Relaxed structures from a DFT study of Sr on Zn's site in Zn2SnO4 (P4122)

They can include metastable forms and reference structures, such as a clean host or a free molecule. Learned potentials proposed many of the starting structures, and made any amorphous part.

A periodic cell (O160Sn40SrZn79), relaxed in r2SCAN:
280
Lattice="6.133 12.266 -8.6148 6.133 12.266 8.6148 12.266 -6.133 -8.6148" pbc="T T T"
O 18.091 7.669 -15.327
Zn 16.908 6.1 -15.12
O 16.818 3.196 -13
O 16.839 6.069 -12.974
O 16.808 9.321 -13.044
Sn 15.329 4.704 -12.912
O 13.828 6.074 -12.859
Zn 18.4 10.929 -12.91
O 13.841 9.337 -12.837
O 19.927 9.555 -12.707
Zn 16.828 7.696 -11.841
O 15.196 10.678 -10.851
Zn 13.641 -0.001 -10.772
Sn 13.694 3.06 -10.77
O 12.321 4.56 -10.822
O 15.184 4.551 -10.845
Zn 13.635 6.126 -10.763
Sn 13.699 9.191 -10.77
O 12.332 10.69 -10.837
O 18.438 10.752 -10.755
Zn 19.779 12.293 -10.762
O 12.322 1.561 -10.719
O 15.188 1.572 -10.681
O 12.322 7.695 -10.714
O 15.191 7.705 -10.68
O 18.47 7.73 -10.729
Sn 19.824 9.271 -10.691
O 18.453 13.845 -10.709
O 21.332 13.863 -10.681
Zn 10.703 4.574 -9.699
Zn 16.812 4.554 -9.665
Zn 10.714 10.682 -9.72
Zn 16.821 10.719 -9.66
Zn 12.215 -4.798 -8.682
O 13.823 0.055 -8.67
O 13.836 2.922 -8.699
O 13.829 6.189 -8.669
O 7.709 9.055 -8.701
O 13.839 9.057 -8.699
O 7.723 12.336 -8.654
O 13.852 12.316 -8.676
O 19.968 12.339 -8.652
O 19.978 15.199 -8.701
O 10.697 0.06 -8.565
Zn 12.259 1.377 -8.622
Sn 15.323 1.427 -8.609
O 10.698 6.187 -8.566
O 16.829 6.193 -8.561
Zn 12.262 7.507 -8.616
Zn 18.387 7.517 -8.613
Sn 9.198 7.558 -8.619
Sn 15.326 7.564 -8.61
O 10.743 12.3 -8.627
Zn 12.289 13.63 -8.618
Zn 18.401 13.65 -8.61
Sn 15.34 13.704 -8.614
Sn 21.469 13.706 -8.613
O 10.683 2.926 -8.54
O 10.681 9.056 -8.536
O 16.816 9.057 -8.524
O 16.836 12.334 -8.542
O 16.827 15.199 -8.528
Zn 13.817 -1.562 -7.551
Zn 7.685 4.567 -7.545
Zn 13.815 4.569 -7.546
Zn 7.688 10.693 -7.546
Zn 13.819 10.704 -7.545
Zn 19.959 10.733 -7.515
Zn 19.942 16.842 -7.55
O 9.551 13.793 -6.673
O 9.339 1.574 -6.55
O 9.338 7.699 -6.552
Sn 10.727 -3.04 -6.525
Zn 10.897 -0.001 -6.466
O 12.202 1.566 -6.524
O 15.466 1.572 -6.539
Sn 10.828 3.066 -6.472
Zn 10.884 6.13 -6.464
Zn 17.02 6.133 -6.462
O 6.077 7.698 -6.515
O 12.2 7.701 -6.525
O 15.467 7.709 -6.542
O 18.335 7.698 -6.512
Sn 4.708 9.198 -6.463
Sn 10.822 9.198 -6.468
Sn 16.962 9.199 -6.455
Zn 10.924 12.267 -6.475
Zn 17.025 12.272 -6.455
O 12.268 13.848 -6.527
O 15.487 13.845 -6.542
O 18.348 13.836 -6.509
O 21.611 13.851 -6.542
Sn 10.885 15.347 -6.494
Sn 16.973 15.333 -6.458
Zn 17.015 18.39 -6.457
O 12.189 -1.606 -6.426
O 9.297 -1.539 -6.383
O 9.332 4.548 -6.386
O 12.201 4.564 -6.416
O 15.465 4.554 -6.384
O 6.067 10.713 -6.404
O 12.197 10.702 -6.412
O 15.466 10.686 -6.382
O 18.334 10.701 -6.399
O 15.473 16.815 -6.371
O 18.343 16.832 -6.399
O 21.594 16.818 -6.375
O 12.221 16.857 -6.4
O 9.316 10.67 -6.34
Zn 7.697 1.544 -5.393
Zn 13.816 1.586 -5.391
Zn 7.694 7.655 -5.388
Zn 13.815 7.695 -5.394
Sr 7.653 13.791 -5.384
Zn 13.851 13.829 -5.384
Zn 19.965 13.824 -5.388
Zn 19.92 19.959 -5.376
O 10.703 -0.062 -4.365
O 4.554 3.204 -4.394
O 10.687 3.196 -4.402
O 16.812 3.214 -4.389
O 4.563 6.068 -4.361
O 10.689 6.06 -4.369
O 16.826 6.076 -4.363
O 10.719 9.295 -4.39
O 16.814 9.341 -4.388
O 16.825 12.206 -4.36
O 10.654 15.459 -4.406
O 16.822 15.471 -4.388
O 16.833 18.335 -4.354
O 10.727 18.356 -4.36
Zn 6.134 -1.379 -4.313
Sn 9.203 -1.44 -4.303
O 7.704 -0.065 -4.252
Zn 6.131 4.747 -4.309
Sn 9.194 4.681 -4.314
Sn 15.32 4.71 -4.317
Zn 12.259 4.755 -4.316
O 7.695 6.048 -4.256
O 13.819 6.079 -4.268
Zn 6.099 10.787 -4.263
Sn 15.32 10.834 -4.316
Zn 12.255 10.907 -4.313
Zn 18.394 10.892 -4.305
O 10.652 12.193 -4.348
O 13.823 12.211 -4.259
O 19.964 12.207 -4.257
Sn 9.214 17.021 -4.271
Zn 12.271 17.015 -4.303
Sn 15.333 16.965 -4.303
Zn 18.398 17.021 -4.304
O 13.848 0.005 -4.241
O 7.712 3.187 -4.231
O 13.832 3.221 -4.23
O 7.725 9.234 -4.186
O 13.828 9.345 -4.242
O 19.97 9.337 -4.224
Sn 9.22 10.727 -4.242
O 13.843 15.473 -4.221
O 19.982 15.47 -4.223
O 13.833 18.337 -4.246
O 7.669 11.964 -4.054
Zn 4.593 1.557 -3.251
Zn 10.712 1.562 -3.235
Zn 4.572 7.671 -3.216
Zn 10.689 7.654 -3.215
Zn 16.824 7.694 -3.236
Zn 10.71 13.821 -3.221
Zn 16.84 13.826 -3.236
Zn 10.709 19.976 -3.228
Zn 16.84 19.956 -3.233
O 15.178 4.558 -2.253
O 15.171 10.695 -2.253
Zn 7.513 -0.008 -2.155
Sn 7.569 3.056 -2.161
Sn 13.693 3.074 -2.157
O 9.061 4.54 -2.243
O 2.921 4.558 -2.241
O 6.195 4.556 -2.22
O 12.312 4.567 -2.218
Zn 13.623 6.133 -2.169
Sn 13.674 9.2 -2.175
Sn 19.827 9.203 -2.151
O 9.092 10.591 -2.175
O 12.312 10.707 -2.219
O 18.454 10.701 -2.208
Zn 13.639 12.263 -2.158
Sn 13.7 15.328 -2.153
O 12.326 16.827 -2.209
O 15.191 16.818 -2.234
O 9.087 16.876 -2.186
Zn 13.64 18.396 -2.155
Sn 13.697 21.461 -2.158
O 2.925 1.576 -2.117
O 6.2 1.556 -2.113
O 9.069 1.571 -2.071
Zn 7.509 6.114 -2.149
O 6.176 7.663 -2.074
O 12.306 7.695 -2.107
O 15.161 7.71 -2.103
O 18.453 7.696 -2.107
Sn 7.556 9.16 -2.121
O 6.163 10.638 -2.143
Zn 7.473 12.225 -2.086
O 12.323 13.83 -2.101
O 15.193 13.841 -2.073
O 9.045 13.883 -2.07
O 12.323 19.964 -2.098
O 15.192 19.974 -2.073
O 9.05 7.662 -2.048
Zn 4.577 4.586 -1.094
Zn 10.702 4.575 -1.084
Zn 16.821 4.553 -1.107
Zn 10.723 10.686 -1.051
Zn 16.819 10.724 -1.102
Zn 10.728 16.847 -1.057
Sn 3.131 1.424 -0.075
O 1.61 2.91 -0.084
O 7.722 2.925 -0.09
O 13.793 6.184 -0.073
O 7.698 9.029 -0.053
O 13.793 9.064 -0.108
O 13.826 12.324 -0.061
O 13.84 15.188 -0.085
O 13.83 18.452 -0.058
O 4.605 2.948 0.037
O 7.689 6.173 -0.042
O 16.761 6.167 -0.01
Zn 6.126 7.492 0.022
Sn 9.191 7.544 0.019
Zn 12.244 7.516 -0.001
Sn 15.285 7.565 -0.034
O 16.721 9.097 0.023
O 7.694 12.328 -0.046
Zn 12.266 13.64 0.001
Sn 9.204 13.698 -0.003
Sn 15.329 13.694 -0.003
O 7.71 15.197 -0.035
Zn 12.269 19.774 0.002
O 4.552 6.182 0.065
O 10.692 6.177 0.064
O 4.54 9.047 0.097
O 10.678 9.041 0.099
O 10.699 12.323 0.053
O 10.693 15.19 0.087
O 10.705 18.466 0.067
O 10.691 21.328 0.083
Zn 7.703 4.561 1.075
Zn 7.681 10.693 1.072
Zn 13.794 10.701 1.057
O 15.364 7.733 2.031
O 6.062 7.695 2.113
O 9.325 7.697 2.086
O 12.181 7.691 2.109
O 9.339 13.838 2.069
O 12.206 13.824 2.101
Zn 4.74 6.132 2.155
Sn 4.693 9.197 2.159
Sn 10.816 9.19 2.162
O 6.066 10.698 2.205
O 9.326 10.682 2.236
O 12.192 10.69 2.206
Zn 10.883 12.26 2.151
Sn 10.835 15.327 2.154
O 9.342 16.82 2.24
O 12.205 16.828 2.205
Zn 10.891 18.399 2.158
O 3.188 4.518 2.256
Zn 7.68 7.685 3.236
Zn 7.692 13.822 3.225
O 10.678 9.337 4.229
O 10.697 12.199 4.247
Sn 9.191 10.832 4.303
Zn 6.126 10.893 4.306
Sn 9.195 16.962 4.306
O 7.702 9.337 4.389
O 7.692 12.206 4.359
O 6.191 10.697 6.406
O 9.052 10.686 6.373
Zn 7.508 12.257 6.46

A periodic cell (O64Sn16SrZn31), relaxed in HSE06 with forces of up to 0.19 eV/Å left:
112
Lattice="6.133 6.133 -8.6148 6.133 -6.133 -8.6148 -6.133 6.133 -8.6148" pbc="T T T"
Zn 4.655 6.107 -23.725
O 6.058 4.57 -23.641
O 4.547 3.205 -21.632
O 4.561 6.066 -21.585
Sn 3.063 4.703 -21.527
Zn 6.101 4.671 -21.503
O 7.731 3.132 -21.424
Zn 4.566 7.698 -20.454
O 2.924 4.559 -19.473
Sn 7.559 3.051 -19.369
O 6.182 4.528 -19.396
O 2.928 1.59 -19.326
O 6.189 1.566 -19.333
O 9.046 1.563 -19.294
O 2.928 7.727 -19.287
Zn 4.568 4.588 -18.3
O 1.599 0.089 -17.259
O 7.69 0.062 -17.28
Sn 3.123 1.446 -17.292
O 1.617 2.929 -17.32
O 7.688 2.922 -17.317
O 1.574 6.215 -17.278
O 1.587 9.069 -17.321
O 4.587 0.062 -17.219
O 10.651 0.052 -17.218
Zn 6.141 1.379 -17.223
Sn 9.173 1.431 -17.245
O 4.582 2.959 -17.169
O 4.56 6.217 -17.177
Sn 3.067 7.581 -17.227
Zn 1.553 4.59 -16.161
Zn 7.674 4.577 -16.177
O 3.401 1.549 -15.284
O -0.306 1.553 -15.307
O 9.258 1.605 -15.191
O 3.213 7.716 -15.171
Zn 4.774 0.013 -15.08
O 6.098 1.593 -15.123
Sn 4.737 3.091 -15.1
Zn -1.37 6.137 -15.08
Zn 4.747 6.151 -15.076
O -0.073 7.71 -15.132
Sn -1.436 9.204 -15.081
O 6.051 -1.56 -15.01
O 9.331 -1.579 -14.975
O -0.087 4.53 -15.045
O 3.19 4.525 -14.97
O 6.069 4.594 -15.023
O 3.191 -1.597 -14.948
Sr 1.529 1.533 -14.002
Zn 7.682 1.564 -13.988
Zn 1.558 7.687 -14.009
O 4.583 -2.956 -13.006
O -1.603 3.194 -13.044
O 4.522 3.198 -13.024
O -1.568 6.061 -12.984
O 4.585 6.076 -12.973
Sn 3.09 -1.523 -12.865
Zn 6.13 -1.364 -12.911
O 4.525 -0.077 -12.95
O 7.703 -0.063 -12.861
Sn 3.081 4.739 -12.896
Zn 0.003 4.778 -12.915
Zn 6.143 4.755 -12.92
O 1.585 6.104 -12.873
O 7.719 -2.92 -12.826
O 7.71 3.218 -12.825
O 1.548 -0.29 -12.691
O 1.54 3.403 -12.714
Zn -1.542 7.684 -11.857
Zn 4.582 1.561 -11.832
Zn 4.569 7.682 -11.819
O -3.206 4.553 -10.865
Sn 7.572 -3.056 -10.763
O 2.954 -1.652 -10.816
O 6.21 -1.565 -10.812
Zn 7.519 0.006 -10.763
Sn 7.573 3.073 -10.767
O 0.055 4.593 -10.778
O 2.951 4.588 -10.829
O 6.213 4.568 -10.817
Zn 1.371 6.149 -10.777
O 6.211 -4.557 -10.712
Zn 1.357 -0.027 -10.717
O 0.082 1.604 -10.733
O 2.922 1.624 -10.67
O 6.208 1.58 -10.717
Sn 1.438 3.128 -10.706
Zn 4.579 -1.546 -9.689
Zn -1.563 4.578 -9.692
Zn 4.581 4.572 -9.699
Zn 6.096 -4.777 -8.666
O 1.57 0.085 -8.669
O 1.584 2.94 -8.667
O 4.471 -3.173 -8.564
O 4.561 0.083 -8.564
Zn -0.006 1.398 -8.616
Sn 3.069 1.446 -8.614
Zn 6.132 1.392 -8.617
O -1.587 2.936 -8.519
O 4.553 2.931 -8.522
Zn -4.574 4.573 -7.538
Zn 1.543 4.601 -7.522
O 3.206 1.597 -6.554
Sn 4.598 -3.033 -6.513
O -0.068 1.587 -6.514
Sn -1.44 3.073 -6.461
O 3.168 -1.544 -6.373
Zn 1.556 1.563 -5.383
Sn 3.068 -1.434 -4.309
O 1.58 -0.061 -4.252
Zn 1.394 0.002 -2.151

A periodic cell (O64Sn16SrZn31, charge +2), relaxed in HSE06 with forces of up to 0.13 eV/Å left:
112
Lattice="6.133 6.133 -8.6148 6.133 -6.133 -8.6148 -6.133 6.133 -8.6148" pbc="T T T"
O 6.05 4.611 -23.58
O 4.506 3.169 -21.636
O 7.723 3.408 -21.526
Zn 5.988 4.499 -21.493
Sn 3.073 4.705 -21.515
O 4.639 6.063 -21.546
Zn 4.395 7.687 -20.34
O 2.968 4.524 -19.457
O 6.202 4.617 -19.464
O 6.198 1.674 -19.388
O 9.048 1.681 -19.356
Sn 7.604 3.134 -19.444
O 2.939 1.555 -19.262
O 2.862 7.674 -19.221
Zn 4.549 4.541 -18.248
O 7.653 3.005 -17.391
O 7.648 0.126 -17.318
O 10.597 0.092 -17.27
Zn 6.102 1.473 -17.276
Sn 9.138 1.49 -17.292
O 1.614 2.874 -17.281
O 1.589 9.035 -17.272
O 4.591 0.07 -17.201
Sn 3.034 1.346 -17.211
O 1.573 6.163 -17.229
O 4.579 6.175 -17.17
Zn 0.013 7.49 -17.197
Sn 3.055 7.532 -17.173
O 4.46 2.86 -17.002
Zn 1.537 4.524 -16.114
Zn 7.656 4.571 -16.114
O -0.335 1.588 -15.39
Zn 4.983 -0.077 -15.163
Zn 10.741 -0.015 -15.214
O 9.218 1.631 -15.236
O 6.076 1.593 -15.119
Zn 4.762 6.098 -15.059
O -0.071 7.734 -15.107
O 3.248 7.655 -15.135
Sn -1.44 9.217 -15.097
O 9.351 -1.547 -14.972
O 3.293 1.189 -15.028
Sn 4.712 3.054 -14.966
O -0.123 4.55 -15.031
O 6.058 4.543 -14.977
Zn -1.397 6.159 -15.05
O 3.191 4.468 -14.931
O 2.405 0.461 -14.164
Zn 7.686 1.57 -13.968
Zn 1.579 7.722 -14.032
Sr 0.581 1.456 -13.348
Sn 3.214 -1.401 -13.064
O -1.594 3.104 -13.062
O 4.589 -2.943 -13.018
O 4.521 3.192 -12.95
O -1.571 6.025 -12.956
O 4.595 6.065 -12.954
Zn 6.215 -1.439 -12.9
O 4.717 -0.102 -12.939
Sn -3.047 4.639 -12.882
Zn 0.028 4.817 -12.937
Sn 3.076 4.756 -12.874
Zn 6.16 4.758 -12.885
O 1.594 6.162 -12.859
O 7.749 -2.935 -12.797
O 7.752 -0.057 -12.842
O 7.718 3.185 -12.777
O 1.551 3.428 -12.716
Zn 4.581 1.535 -11.817
Zn -1.586 7.641 -11.836
O 2.862 -1.386 -11.017
O 6.237 -1.59 -10.791
O 0.121 1.564 -10.841
O -3.186 4.488 -10.831
O 0.041 4.601 -10.768
O 2.935 4.622 -10.812
O 6.211 4.566 -10.803
Zn 1.319 6.191 -10.789
O 6.225 -4.56 -10.712
Sn 7.608 -3.078 -10.728
Zn 7.491 -0.008 -10.731
O 2.875 1.588 -10.679
O 6.188 1.565 -10.669
Sn 7.545 3.063 -10.712
Sn 1.452 3.169 -10.69
Zn 1.376 -0.024 -10.526
Zn 4.575 -1.477 -9.749
Zn -1.565 4.543 -9.653
Zn 4.58 4.59 -9.713
Zn 6.085 -4.792 -8.698
O 1.58 2.938 -8.674
O -4.583 6.147 -8.667
O 4.385 -3.088 -8.628
O 1.571 0.103 -8.581
O 4.544 0.095 -8.564
Zn -0.008 1.39 -8.585
Sn 3.079 1.473 -8.6
O -1.535 2.844 -8.535
O 4.541 2.959 -8.52
Zn 1.595 4.634 -7.572
Zn -4.563 4.568 -7.489
Sn 4.559 -2.998 -6.585
O -0.02 1.508 -6.484
O 3.222 1.607 -6.544
Sn -1.358 2.988 -6.465
O -2.828 4.397 -6.457
O 0.016 4.489 -6.408
O 3.148 -1.538 -6.338
Zn 1.597 1.53 -5.344
O 1.615 -0.094 -4.221
Zn -1.525 1.561 -3.227
Zn 1.401 -0.013 -2.161

A periodic cell (O64Sn16SrZn31, charge +1, net moment 1 μB), relaxed in HSE06 with forces of up to 0.13 eV/Å left:
112
Lattice="6.133 6.133 -8.6148 6.133 -6.133 -8.6148 -6.133 6.133 -8.6148" pbc="T T T"
Zn 4.647 6.127 -23.715
O 6.074 4.575 -23.582
O 4.597 3.244 -21.622
O 4.584 6.05 -21.572
Zn 6.08 4.588 -21.491
O 7.717 3.127 -21.418
O 2.922 4.565 -19.478
Sn 7.576 3.032 -19.358
O 6.178 4.526 -19.436
O 2.939 1.598 -19.332
O 6.198 1.566 -19.331
O 9.06 1.565 -19.291
O 2.927 7.73 -19.289
Zn 4.547 4.592 -18.295
O 1.598 0.093 -17.254
O 7.694 0.068 -17.276
Sn 3.123 1.451 -17.296
O 1.622 2.933 -17.327
O 7.69 2.93 -17.317
O 1.573 6.219 -17.281
O 1.585 9.072 -17.321
O 4.585 0.064 -17.22
O 10.66 0.056 -17.204
Zn 6.141 1.378 -17.216
Sn 9.181 1.434 -17.239
O 4.589 2.964 -17.175
O 4.566 6.221 -17.186
Sn 3.068 7.582 -17.231
Zn 1.555 4.592 -16.164
Zn 7.676 4.577 -16.158
O -0.296 1.557 -15.302
O 3.394 1.552 -15.289
O 9.259 1.61 -15.186
O 3.213 7.718 -15.174
Zn 4.766 0.012 -15.092
O 6.089 1.59 -15.124
Sn 4.731 3.092 -15.102
Zn -1.369 6.138 -15.084
Zn 4.746 6.148 -15.077
O -0.076 7.721 -15.133
Sn -1.445 9.202 -15.101
O 6.05 -1.556 -15.005
O 9.346 -1.576 -14.969
O -0.085 4.539 -15.047
O 3.191 4.528 -14.971
O 6.065 4.593 -15.021
O 3.185 -1.605 -14.941
Sr 1.522 1.524 -13.995
Zn 7.673 1.585 -13.99
Zn 1.559 7.665 -14.022
O 4.588 -2.971 -13.01
O -1.603 3.198 -13.046
O 4.514 3.191 -13.028
O -1.564 6.065 -12.986
O 4.586 6.069 -12.975
Sn 3.099 -1.569 -12.871
Zn 6.124 -1.36 -12.918
Sn 9.181 -1.4 -12.912
O 4.47 -0.079 -12.948
O 7.688 -0.051 -12.867
Sn -3.064 4.701 -12.92
Sn 3.081 4.737 -12.897
Zn 0.004 4.776 -12.917
Zn 6.144 4.753 -12.92
O 1.586 6.102 -12.868
O 7.744 -2.914 -12.829
O 7.711 3.225 -12.823
O 1.461 -0.37 -12.704
O 1.54 3.402 -12.715
Zn -1.565 1.576 -11.837
Zn 4.584 1.571 -11.831
Zn -1.534 7.663 -11.843
Zn 4.587 7.661 -11.819
O -3.205 4.556 -10.865
Sn 7.575 -3.053 -10.766
O 2.932 -1.635 -10.826
O 6.205 -1.563 -10.831
Zn 7.511 0.012 -10.759
Sn 7.574 3.077 -10.768
O 0.053 4.596 -10.778
O 2.953 4.584 -10.828
O 6.215 4.572 -10.819
Zn 1.378 6.14 -10.771
O 6.22 -4.557 -10.711
Zn 1.37 -0.023 -10.678
O 0.097 1.592 -10.743
O 2.902 1.598 -10.685
O 6.205 1.584 -10.716
Sn 1.435 3.134 -10.708
Zn 4.581 -1.543 -9.69
Zn -1.566 4.579 -9.693
Zn 4.585 4.587 -9.707
Zn 6.102 -4.762 -8.666
O 1.567 0.084 -8.66
O 1.59 2.936 -8.674
O 4.469 -3.168 -8.565
O 4.559 0.09 -8.569
Zn -0.008 1.407 -8.612
Zn 6.134 1.393 -8.62
Sn 3.07 1.45 -8.614
O -1.585 2.935 -8.519
O 4.551 2.942 -8.527
Zn -4.559 4.575 -7.55
Zn 1.542 4.601 -7.527
Sn 4.605 -3.027 -6.513
O -0.065 1.584 -6.517
O 3.207 1.607 -6.549
Sn -1.434 3.068 -6.467
O 3.174 -1.538 -6.372
Zn 1.551 1.557 -5.378
O 1.582 -0.061 -4.251
Zn 1.399 0.001 -2.151

A periodic cell (O64Sn16SrZn31, charge +2), relaxed in DD-RSH-CAM with forces of up to 0.16 eV/Å left:
112
Lattice="6.133 6.133 -8.6148 6.133 -6.133 -8.6148 -6.133 6.133 -8.6148" pbc="T T T"
O 6.034 4.596 -23.586
O 4.498 3.17 -21.647
O 4.634 6.048 -21.55
O 7.729 3.411 -21.513
Zn 5.983 4.487 -21.497
Sn 3.074 4.697 -21.517
Zn 4.406 7.678 -20.348
O 2.967 4.516 -19.468
O 6.218 4.614 -19.468
O 6.211 1.677 -19.387
Sn 7.603 3.134 -19.44
O 2.938 1.563 -19.253
O 9.044 1.69 -19.343
O 2.87 7.684 -19.215
Zn 4.55 4.555 -18.254
O 7.657 3.004 -17.4
O 7.656 0.143 -17.318
O 10.59 0.111 -17.272
Zn 6.102 1.473 -17.27
Sn 9.136 1.501 -17.291
O 1.618 2.873 -17.293
O 1.601 9.036 -17.285
O 4.581 0.083 -17.198
Sn 3.034 1.356 -17.212
O 1.582 6.183 -17.231
O 4.574 6.193 -17.173
Zn 0.015 7.505 -17.2
Sn 3.059 7.544 -17.178
O 4.451 2.856 -16.989
Zn 1.532 4.532 -16.117
Zn 7.652 4.579 -16.113
O -0.362 1.589 -15.383
Zn 4.951 -0.074 -15.153
Zn 10.73 -0.02 -15.216
O 9.212 1.643 -15.247
O 6.054 1.595 -15.113
Zn 4.751 6.101 -15.057
Zn -1.406 6.157 -15.053
O -0.086 7.737 -15.108
O 3.249 7.662 -15.149
Sn -1.45 9.213 -15.096
O 9.35 -1.555 -14.962
O 3.282 1.197 -15.038
Sn 4.706 3.057 -14.968
O -0.138 4.54 -15.031
O 6.042 4.539 -14.978
O 3.192 4.462 -14.921
O 2.416 0.455 -14.177
Zn 7.678 1.565 -13.97
Zn 1.574 7.707 -14.038
Sr 0.598 1.47 -13.372
Sn 3.222 -1.428 -13.053
O -1.601 3.109 -13.071
O 4.589 -2.953 -13.028
O 4.516 3.191 -12.963
O -1.579 6.011 -12.957
O 4.586 6.046 -12.952
Zn 6.218 -1.447 -12.901
O 4.706 -0.125 -12.936
Sn -3.05 4.635 -12.885
Sn 3.075 4.744 -12.875
Zn 6.158 4.747 -12.883
Zn 0.025 4.811 -12.933
O 1.602 6.144 -12.86
O 7.755 -2.932 -12.788
O 7.758 -0.075 -12.843
O 7.726 3.186 -12.768
O 1.553 3.43 -12.702
Zn 4.592 1.53 -11.819
Zn -1.581 7.636 -11.835
O 2.86 -1.398 -11.024
O 0.143 1.569 -10.853
O 6.254 -1.595 -10.789
O -3.185 4.485 -10.845
O 0.062 4.596 -10.762
O 2.937 4.612 -10.823
O 6.228 4.557 -10.801
Zn 1.336 6.191 -10.786
O 6.239 -4.555 -10.71
Sn 7.614 -3.08 -10.729
Zn 7.506 -0.008 -10.731
O 2.882 1.597 -10.664
O 6.209 1.571 -10.671
Sn 7.558 3.063 -10.715
Sn 1.461 3.165 -10.691
Zn 1.389 -0.024 -10.518
Zn 4.588 -1.475 -9.738
Zn -1.557 4.552 -9.657
Zn 4.584 4.598 -9.712
Zn 6.086 -4.782 -8.69
O 1.585 2.937 -8.686
O -4.576 6.165 -8.666
O 4.377 -3.087 -8.611
O 1.577 0.119 -8.58
O 4.54 0.114 -8.564
Zn -0.005 1.402 -8.579
Sn 3.079 1.482 -8.599
O -1.539 2.845 -8.524
O 4.533 2.959 -8.508
Zn 1.584 4.636 -7.569
Zn -4.564 4.577 -7.488
Sn 4.549 -2.999 -6.578
O 3.221 1.613 -6.555
O -0.036 1.515 -6.484
Sn -1.366 2.989 -6.468
O -2.829 4.387 -6.435
O -0.007 4.488 -6.411
O 3.148 -1.545 -6.329
Zn 1.591 1.524 -5.345
O 1.617 -0.109 -4.22
Zn -1.521 1.55 -3.223
Zn 1.408 -0.014 -2.158

A periodic cell (O64Sn16SrZn31), relaxed in DD-RSH-CAM:
112
Lattice="6.133 6.133 -8.6148 6.133 -6.133 -8.6148 -6.133 6.133 -8.6148" pbc="T T T"
Zn 4.647 6.108 -23.725
O 4.538 3.206 -21.645
O 4.555 6.046 -21.582
Sn 3.062 4.692 -21.528
Zn 6.101 4.658 -21.5
O 7.739 3.13 -21.411
Zn 4.57 7.692 -20.455
O 2.925 4.55 -19.485
Sn 7.57 3.05 -19.371
O 6.199 4.521 -19.393
O 2.931 1.598 -19.312
O 6.209 1.571 -19.337
O 9.047 1.571 -19.282
O 2.928 7.736 -19.275
Zn 4.575 4.593 -18.298
O 1.605 0.108 -17.258
O 7.697 0.082 -17.276
Sn 3.122 1.456 -17.287
O 1.626 2.931 -17.332
O 7.696 2.922 -17.331
O 1.58 6.234 -17.278
O 1.595 9.069 -17.334
O 4.582 0.081 -17.222
O 10.644 0.074 -17.218
Zn 6.141 1.394 -17.226
Sn 9.174 1.444 -17.242
O 4.575 2.959 -17.158
O 4.554 6.237 -17.179
Sn 3.067 7.591 -17.227
Zn 1.547 4.597 -16.163
Zn 7.669 4.584 -16.177
Zn 1.552 10.71 -16.155
O -0.316 1.558 -15.302
O 3.398 1.557 -15.291
O 9.255 1.613 -15.2
O 3.211 7.725 -15.182
Zn 4.763 0.012 -15.081
O 6.081 1.599 -15.123
Sn 4.725 3.088 -15.101
Zn -1.386 6.137 -15.081
Zn 4.736 6.151 -15.075
O -0.091 7.715 -15.13
Sn -1.448 9.202 -15.082
O 6.035 -1.568 -15.014
O 9.331 -1.587 -14.965
O -0.105 4.526 -15.046
O 3.191 4.519 -14.958
O 6.05 4.586 -15.025
O -0.095 10.696 -15.027
O 3.19 -1.605 -14.939
Sr 1.517 1.524 -14.001
Zn 7.674 1.558 -13.988
Zn 1.551 7.681 -14.005
O -1.612 3.196 -13.056
O 4.57 -2.955 -13.019
O 4.52 -0.098 -12.95
O 4.513 3.198 -13.037
O -1.575 6.041 -12.982
O 4.578 6.058 -12.971
Sn 3.086 -1.532 -12.869
Zn 6.131 -1.38 -12.914
O 7.708 -0.084 -12.864
Sn 3.081 4.731 -12.895
Zn 6.143 4.743 -12.919
Zn 0.005 4.767 -12.915
O 1.591 6.086 -12.873
O 7.729 -2.922 -12.813
O 7.718 3.218 -12.812
O 1.552 -0.306 -12.694
O 1.551 3.402 -12.703
Zn -1.536 7.678 -11.858
Zn 4.59 1.554 -11.834
Zn 4.577 7.677 -11.821
O -3.204 4.545 -10.876
Sn 7.583 -3.056 -10.763
O 2.955 -1.662 -10.829
O 6.227 -1.572 -10.813
Zn 7.53 0.006 -10.764
Sn 7.583 3.075 -10.767
O 0.074 4.588 -10.775
O 2.952 4.581 -10.838
O 6.23 4.562 -10.815
Zn 1.387 6.148 -10.772
O 6.229 -4.55 -10.711
Zn 1.367 -0.029 -10.719
O 0.101 1.611 -10.735
O 2.924 1.633 -10.662
O 6.227 1.587 -10.717
Sn 1.449 3.128 -10.708
Zn 4.582 -1.543 -9.689
Zn -1.554 4.585 -9.69
Zn 4.585 4.581 -9.696
Zn 6.096 -4.763 -8.662
O 1.576 0.103 -8.668
O 1.592 2.938 -8.684
O 4.462 -3.171 -8.552
O 4.554 0.101 -8.567
Zn -0.005 1.411 -8.614
Zn 6.131 1.404 -8.616
Sn 3.07 1.457 -8.615
O -1.596 2.936 -8.506
O 4.544 2.932 -8.51
Zn 1.539 4.604 -7.526
O 3.204 1.603 -6.566
Sn 4.593 -3.039 -6.512
O -0.087 1.593 -6.513
Sn -1.451 3.074 -6.46
O 3.17 -1.556 -6.363
Zn 1.549 1.556 -5.382
Sn 3.066 -1.444 -4.307
O 1.585 -0.08 -4.253
Zn 1.406 0.002 -2.152
